First-principles data

CaH2 (Fm-3m), at 3 GPa | vdW-DF-C09 (remark: without LO-TO splitting) | top optical phonon: 1032 cm⁻¹